{"formula": "cubic CdZn3Se4", "sg": "P-43m", "case": "Ag-on-Zn substitution", "xc": "r2SCAN, against HSE06's band edges", "defect's acceptor level, above the valence-band top [eV]": 0.68, "defect's deepest level, from the nearer band edge [eV]": 0.68}
{"formula": "La3TlO", "sg": "Pm-3m", "case": "(221) surface", "xc": "r2SCAN+rVV10", "surface energy [J/m²]": 1.20}
{"formula": "rhombohedral Na7Lu8AgS16", "sg": "R-3m", "xc": "HSE06", "calculated band gap [eV]": 3.23}
{"formula": "Sr2AgO2Cl", "sg": "R-3m", "case": "(0001) surface", "xc": "r2SCAN+rVV10", "remark": "may be polar", "surface energy [J/m²]": 1.74}
{"formula": "(110) cubic ScAu2In surface", "sg": "Fm-3m", "xc": "r2SCAN", "surface energy [J/m²]": 1.06}
{"formula": "(211) cubic ScAu2Al surface", "sg": "Fm-3m", "xc": "r2SCAN", "work function [eV]": 3.99}
{"formula": "wurtzite AlN", "sg": "P63mc", "case": "Ni on Al's site", "xc": "the study of a defect (r2SCAN, against HSE06's band edges)", "defect's formation energy in mid-gap, under the growth that favours it [eV]": 2.73, "peak of the defect's emission [eV]": 2.28, "defect's classical barrier to capture [eV]": 2.08}
{"formula": "rhombohedral Ba2AgO2Cl", "sg": "R-3m", "xc": "r2SCAN+rVV10", "shear modulus [GPa]": 14, "Young's modulus [GPa]": 38}
{"formula": "cubic HfSi31", "sg": "I-43m", "xc": "r2SCAN", "net moment [μB per atom]": 0.00}
{"formula": "D022 TaNi3", "sg": "I4/mmm", "case": "(111) surface, no spin", "xc": "r2SCAN+rVV10", "surface energy [J/m²]": 3.19}
{"formula": "trigonal YGaI", "sg": "P-3m1", "xc": "r2SCAN+rVV10", "calculated band gap [eV]": 0.00}
{"formula": "(110) cubic ScAu2Ga surface", "sg": "Fm-3m", "xc": "r2SCAN", "surface energy [J/m²]": 1.08}